ZrCo2Ge3 (I4/mmm) was studied in OFR2, where its mean density of states in a window of roughly ±0.4 eV centred on EF equals 0.616 states/eV per atom.

Ni2AuCuIn8 (P422) was studied in HSEsol, where its mean density of states in a window of roughly ±0.4 eV centred on EF equals 0.348 states/eV per atom.

Within r2SCAN-L, ScCu2O4 (I41/a) is found to have a mean density of states in a window of roughly ±0.4 eV centred on EF of 0.305 states/eV per atom, a spin polarization near EF of 66.20 % and a maximum atom-resolved spin moment of 0.287 Bohr magnetons.

Within HSE06+D3(BJ), TiSn2NbSe8 (P3m1) is found to have a mean density of states in a window of roughly ±0.4 eV centred on EF of 0.199 states/eV per atom.

Fe13Ge3 (Pm-3m) was studied in r2SCAN meta-GGA, where its mean density of states in a window of roughly ±0.4 eV centred on EF equals 0.667 states/eV per atom, its spin polarization near EF equals -42.28 % and its maximum atom-resolved spin moment equals 2.761 Bohr magnetons.

Within r2SCAN meta-GGA, AuAgSn4 (P4/mmm) is found to have a mean density of states in a window of roughly ±0.4 eV centred on EF of 0.478 states/eV per atom and an energy difference ΔE with respect to the Imma phase of 5.21 meV atom⁻¹.

Mn2FePd9 (P-3m1) was studied in HSE06 hybrid DFT, where its mean density of states in a window of roughly ±0.4 eV centred on EF equals 0.476 states/eV per atom, its spin polarization near EF equals -49.73 % and its maximum atom-resolved spin moment equals 4.441 Bohr magnetons.

Within DFT-LDA, GeTeSe (P-3m1) is found to have a mean density of states in a window of roughly ±0.4 eV centred on EF of 0.541 states/eV per atom.

Within r2SCAN meta-GGA, Y3Mn4Ge4 (Immm) is found to have a mean density of states in a window of roughly ±0.4 eV centred on EF of 0.597 states/eV per atom, a spin polarization near EF of -47.85 % and a maximum atom-resolved spin moment of 3.793 Bohr magnetons.

Within AM05, ordered Hf0.5Zr0.5V2 (Cm) is found to have a mean density of states in a window of roughly ±0.4 eV centred on EF of 1.669 states/eV per atom.

Within DFT (PBEsol), CuVO3 (Im-3) (ε_biax = -3% in the (001) plane, all other strains zero) is found to have a mean density of states in a window of roughly ±0.4 eV centred on EF of 0.455 states/eV per atom, an E_strain of 35.30 meV atom⁻¹ and an average in-plane stress (σxx + σyy)/2 (tensile > 0) of -20.74 GPa.

Ta11Cr (Cmmm) (+1.6% biaxial strain in the (001) plane) was studied in r2SCAN meta-GGA, where its mean density of states in a window of roughly ±0.4 eV centred on EF equals 1.211 states/eV per atom, its E_strain equals 5.931 meV atom⁻¹ and its average in-plane stress (σxx + σyy)/2 (tensile > 0) equals 3.549 GPa.

CrAu5 (C2/m) ([001] axis strained by +2%, remaining dimensions unchanged) was studied in r2SCAN meta-GGA, where its mean density of states in a window of roughly ±0.4 eV centred on EF equals 0.346 states/eV per atom and its maximum atom-resolved spin moment equals 3.915 Bohr magnetons.

TaNb2Co2Al7 (Cm) was studied in vdW-DF3-opt1 (remark: doubtful: the average over energy may be far from the value at the Fermi level itself, and can even change the other way), where its mean density of states in a window of roughly ±0.4 eV centred on EF equals 0.658 states/eV per atom.

La2CoIr3B4C2 (P42/nnm) was studied in r2SCAN meta-GGA, where its mean density of states in a window of roughly ±0.4 eV centred on EF equals 0.533 states/eV per atom and its energy relative to the C222 ordering equals 1.533 meV atom⁻¹.

IrCoCu2Al6 (P-3m1) (P-3m1 atomic arrangement with 33% mixed pairs) was studied in optB88-vdW, where its mean density of states in a window of roughly ±0.4 eV centred on EF equals 0.277 states/eV per atom.

Within DFT (PBEsol), U4B3C5 (Pmm2) ([100] axis strained by +3.6%, remaining dimensions unchanged) is found to have a mean density of states in a window of roughly ±0.4 eV centred on EF of 1.222 states/eV per atom, an E_strain of 14.41 meV atom⁻¹ and a σ (uniaxial, tension positive) of 10.60 GPa.

Fe6In2SnPb3 (Imm2) (at 3 GPa) was studied in optB86b-vdW (remark: not the ground state), where its mean density of states in a window of roughly ±0.4 eV centred on EF equals 0.728 states/eV per atom, its spin polarization near EF equals -33.85 % and its maximum atom-resolved spin moment equals 2.095 Bohr magnetons.

Within vdW-DF-cx, Al3Sb2As (Cmcm) is found to have a mean density of states in a window of roughly ±0.4 eV centred on EF of 0.332 states/eV per atom.

Sb4S3 (R-3m) ((0001) biaxial strain, ε = -1.5%) was studied in r2SCAN+D3(BJ), where its mean density of states in a window of roughly ±0.4 eV centred on EF equals 0.098 states/eV per atom, its E_strain equals 3.358 meV atom⁻¹ and its average in-plane stress (σxx + σyy)/2 (tensile > 0) equals -1.389 GPa.

Within HSE12, Fe14AlSi (Cmmm) is found to have a mean density of states in a window of roughly ±0.4 eV centred on EF of 0.277 states/eV per atom, a spin polarization near EF of -34.54 % and a maximum atom-resolved spin moment of 3.016 Bohr magnetons.

Within r2SCAN meta-GGA, Sr3HfFeRuO9 (P3m1) is found to have a mean density of states in a window of roughly ±0.4 eV centred on EF of 0.186 states/eV per atom, a spin polarization near EF of -94.52 % and a maximum atom-resolved spin moment of 1.639 Bohr magnetons.

TaAg6Al5 (Cmmm) was studied in rev-vdW-DF2, where its mean density of states in a window of roughly ±0.4 eV centred on EF equals 0.392 states/eV per atom.

Within HSE06 hybrid DFT, zeta-Mn2N (remark: doubtful: it relaxed to a cell whose proportions differ from the given one's by over 8%) is found to have a mean density of states in a window of roughly ±0.4 eV centred on EF of 0.082 states/eV per atom, a spin polarization near EF of -50.00 % and a maximum atom-resolved spin moment of 4.121 Bohr magnetons. Experiment gives it an ordered moment of 1.6 μB (orthorhombic, for Mn, 120 K).

Within HSE06 hybrid DFT, LaCeCu2Sn2 (P-6m2) is found to have a mean density of states in a window of roughly ±0.4 eV centred on EF of 0.247 states/eV per atom, a spin polarization near EF of 13.41 % and a maximum atom-resolved spin moment of 1.017 Bohr magnetons.

UPt2In (I4/mmm) (ε_biax = +3% in the (001) plane, all other strains zero) was studied in HSE06 hybrid DFT, where its mean density of states in a window of roughly ±0.4 eV centred on EF equals 0.534 states/eV per atom and its maximum atom-resolved spin moment equals 1.973 Bohr magnetons.

Within vdW-DF2, Hf4CoNi3Si4 (Pmm2) (with the lattice vectors of V4CoNi3Si4) is found to have a mean density of states in a window of roughly ±0.4 eV centred on EF of 0.455 states/eV per atom.

Within DFT (PBEsol), Hf2Fe2Ir4CoNi3Ga4 (Fmm2) is found to have a mean density of states in a window of roughly ±0.4 eV centred on EF of 0.614 states/eV per atom, a spin polarization near EF of -42.74 % and a maximum atom-resolved spin moment of 2.511 Bohr magnetons.

Within GFN1-xTB (tight binding), TaMo3Se8 (P-6m2) (-0.8% biaxial strain in the (0001) plane) (remark: doubtful: it relaxed to a cell whose proportions differ from the given one's by over 8%) is found to have a mean density of states in a window of roughly ±0.4 eV centred on EF of 0.340 states/eV per atom, an E_strain of 1.205 meV atom⁻¹ and an average in-plane stress (σxx + σyy)/2 (tensile > 0) of -1.301 GPa.

Within DFT (PBEsol), InAl5P3Sb3 (P3m1) (ε_biax = +1.6% in the (0001) plane, all other strains zero) is found to have a mean density of states in a window of roughly ±0.4 eV centred on EF of 0.072 states/eV per atom, an E_strain of 5.504 meV atom⁻¹ and an average in-plane stress (σxx + σyy)/2 (tensile > 0) of 2.137 GPa.

Within DFT-LDA, MgCoNi3O8 (R-3m) ((11-20) biaxial strain, ε = +1.5%) is found to have a mean density of states in a window of roughly ±0.4 eV centred on EF of 0.696 states/eV per atom.

Ba8LaYO10 (P4) was studied in DFT (PBEsol), where its mean density of states in a window of roughly ±0.4 eV centred on EF equals 0.213 states/eV per atom.